Calculated properties

| compound | case | method | remark | electron barrier height for polarization directed away from the interface [eV] | EC − EF at the interface that the polarisation points towards [eV] | Φp (P pointing away from the interface) [eV] | hole SBH at the interface on the head side of the polarization vector [eV] |
|---|---|---|---|---|---|---|---|
| shorted BaTiO₃-based FeCAP (P4mm phase, (001) orientation) with Ir(001) electrodes | 17 cation planes thick, ending in BaO, fcc Ir strained to fit the film, abrupt single-domain model | PBEsol with a finer k-mesh on r2SCAN+rVV10 geometries | the same calculation in HSE06 missed its lab check; carriers spilled into the film in r2SCAN+rVV10, so barriers and fields reflect a pinned band edge, not the interface | -0.23 | 0.66 | 2.07 | 1.19 |
| wurtzite Al₀.₆₇Sc₀.₃₃N(0001) capacitor with short-circuited Pt(111) electrodes | 12 cation planes thick, ordered alloy with zigzag chains of the rarer cation, fcc Pt strained to fit the film, abrupt single-domain model | TASK on r2SCAN+rVV10 geometries | the same calculation in HSE06 missed its lab check | 2.34 | 2.69 | 1.62 | 1.27 |
| short-circuited IrAl(001)/Al₀.₆₇Sc₀.₃₃N(0001)/IrAl(001) capacitor with a wurtzite film and Al-terminated electrodes | 8 cation planes thick, ordered alloy with zigzag chains of the rarer cation, CsCl-type IrAl strained to fit the film, abrupt single-domain model | PBEsol on r2SCAN+rVV10 geometries | the same calculation in HSE06 missed its lab check; the electrode is strained by up to 5.7%; a band edge may be pinned at the Fermi level | 0.16 | 1.28 | 2.79 | 1.68 |
| (001)-oriented polar orthorhombic ZrO₂ (space group Pca2_1) between short-circuited (111)-oriented platinum electrodes | 8 cation planes thick, fcc Pt strained to fit the film, abrupt single-domain model, polarization counted from cubic fluorite | self-consistent HSE06 on r2SCAN+rVV10 geometries | the same calculation in HSE06 missed its lab check; the electrode is strained by up to 5.3%; an electrode reconstructed; a hybrid is unreliable in the metal | 3.16 | 3.23 | 2.36 | 2.29 |
| P4mm BaTiO₃(001) slab between two LaO-terminated LaNiO₃(001) electrodes held at the same potential | 17 cation planes thick, ending in TiO2, cubic perovskite LaNiO3 strained to fit the film, abrupt single-domain model | spin-polarized r2SCAN+rVV10 on geometries relaxed without spin | the same calculation in HSE06 missed its lab check; carriers spilled into the film in r2SCAN+rVV10, so barriers and fields reflect a pinned band edge, not the interface | 0.38 | -0.31 | 1.82 | 2.51 |
| a shorted capacitor of wurtzite Al0.67Sc0.33N (0001) between Al(111) electrodes | 8 cation planes thick, ordered alloy with zigzag chains of the rarer cation, fcc Al strained to fit the film, abrupt single-domain model, with 1/3 H added for each outermost cation at its top interface, polarized toward the top interface | RPBE on r2SCAN+rVV10 geometries | the same calculation in HSE06 missed its lab check; an electrode reconstructed | 0.72 | 0.78 | 2.21 | 2.16 |
| a shorted capacitor of polar (Pca21) Hf0.5Zr0.5O2 (111) between Ru(0001) electrodes | 6 cation planes thick, ordered alloy, hcp Ru strained to fit the film, abrupt single-domain model, polarization counted from cubic fluorite, with Y in place of all the outermost cations and 1/2 O removed for each outermost cation at its top interface, polarized away from the top interface | PBEsol with a finer k-mesh on r2SCAN+rVV10 geometries | the same calculation in HSE06 missed its lab check | 2.23 | 1.71 | 1.78 | 2.30 |
| capacitor stack at 0 V (film: wurtzite Ga₀.₆₇Sc₀.₃₃N (0001), both electrodes: Mo-terminated MoN (0001)) | 8 cation planes thick, ordered alloy with zigzag chains of the rarer cation, NiAs-type MoN strained to fit the film, single domain | r2SCAN+rVV10 | the same calculation in HSE06 missed its lab check; an interface reacted | 1.10 | 1.12 | 2.35 | 2.32 |
| wurtzite ZnO(0001) capacitor with short-circuited Pd(111) electrodes | 8 cation planes thick, fcc Pd strained to fit the film, abrupt single-domain model | PBEsol on r2SCAN+rVV10 geometries | the same calculation in HSE06 missed its lab check; sensitive to spin; a band edge is near the Fermi level in r2SCAN+rVV10, so carriers may spill into the film | -0.16 | -0.01 | 0.87 | 0.72 |
| a shorted capacitor of tetragonal (P4mm) BaTiO3 (001) between Ni-ended NiAl(001) electrodes | 16 cation planes thick, ending in TiO2 below and BaO above, CsCl-type NiAl strained to fit the film, abrupt single-domain model, polarized toward the top interface, reached by spontaneous reversal from the opposite polarity | PBEsol with a finer k-mesh on r2SCAN+rVV10 geometries | the same calculation in HSE06 missed its lab check; a band edge is near the Fermi level in r2SCAN+rVV10, so carriers may spill into the film | 0.17 | 0.14 | 1.65 | 1.68 |
| (001)-oriented polar orthorhombic Hf₀.₅Zr₀.₅O₂ (space group Pca2_1) between short-circuited (110)-oriented tungsten electrodes | 8 cation planes thick, ordered alloy, bcc W strained to fit the film, abrupt single-domain model, polarization counted from cubic fluorite, with 1/2 O removed and 1/2 N added for each outermost cation at its top interface, polarized away from the top interface | TASK on r2SCAN+rVV10 geometries | the same calculation in HSE06 missed its lab check | 2.00 | 2.27 | 3.36 | 3.08 |
| wurtzite AlN(0001) capacitor with short-circuited Rh(001) electrodes | 8 cation planes thick, fcc Rh strained to fit the film, abrupt single-domain model | RPBE on r2SCAN+rVV10 geometries | the same calculation in HSE06 missed its lab check | 2.87 | 2.80 | 1.47 | 1.54 |